DFT results

formula, symmetry, system, functional, remark, result
Cs₃(SH)S, P2₁/c, gap: G0W0, "the Bethe-Salpeter equation (on r2SCAN's bands, from G0W0's gap)", -, theoretical photon energy of the first bright exciton (counted from G0W0's gap) 3.31 eV
Y₅Te₇ (yttrium telluride), C2/m, -, DFT (r2SCAN), -, formation energy -1.68 eV/atom
MgSn₂O₅ (magnesium tin oxide), Cmcm, -, DFT (r2SCAN), no self-trapped carrier was found, electron self-trapping energy 0.00 eV
Sc17OsMo3O36, P1, -, r2SCANh, the magnetic order is undecided, largest atomic moment 1.35 μB; magnetisation 0.02 T